AlGaTeS [No. 156] by r2SCAN and r2SCAN+rVV10 (remark: signs depend on the cell's orientation) → Pockels coefficient r22 -1.65 pm/V, Pockels coefficient r51 1.51 pm/V, Pockels coefficient r33 -1.09 pm/V, Pockels coefficient r13 0.65 pm/V
tungsten molybdenum sulfide W2MoS6 [No. 156] by r2SCAN and r2SCAN+rVV10 (remark: signs depend on the cell's orientation) → Pockels coefficient r51 0.04 pm/V, Pockels coefficient r22 0.03 pm/V, Pockels coefficient r33 -0.02 pm/V, Pockels coefficient r13 0.02 pm/V
Al2BaSiS6 [No. 1] by r2SCAN (remark: signs depend on the cell's orientation) → Pockels coefficient r33 -2.53 pm/V, Pockels coefficient r21 1.66 pm/V, Pockels coefficient r43 1.59 pm/V, Pockels coefficient r22 -1.54 pm/V, Pockels coefficient r11 -1.54 pm/V, Pockels coefficient r62 1.49 pm/V
cesium silver zirconium telluride Cs2Ag2ZrTe4 [No. 21] by r2SCAN and r2SCAN+rVV10 (remark: signs depend on the cell's orientation) → Pockels coefficient r41 -0.94 pm/V, Pockels coefficient r52 -0.88 pm/V, Pockels coefficient r63 -0.48 pm/V
sodium aluminum oxide NaAlO2 [No. 33] by r2SCAN (remark: signs depend on the cell's orientation) → Pockels coefficient r33 1.35 pm/V, Pockels coefficient r23 -0.86 pm/V, Pockels coefficient r51 -0.63 pm/V, Pockels coefficient r42 -0.60 pm/V, Pockels coefficient r13 -0.59 pm/V
Cd4Te3Se [No. 215] by r2SCAN and r2SCAN+rVV10 (remark: signs depend on the cell's orientation) → Pockels coefficient r41 5.12 pm/V
beta-HgI2O6 by r2SCAN and r2SCAN+rVV10 (remark: signs depend on the cell's orientation) → Pockels coefficient r22 7.10 pm/V, Pockels coefficient r61 6.09 pm/V, Pockels coefficient r52 3.08 pm/V, Pockels coefficient r12 2.66 pm/V, Pockels coefficient r43 1.62 pm/V, Pockels coefficient r32 1.25 pm/V
lanthanum silver tantalum oxide LaAgTa2O7 [No. 119] by r2SCAN (remark: signs depend on the cell's orientation) → Pockels coefficient r51 -1.24 pm/V, Pockels coefficient r13 -0.84 pm/V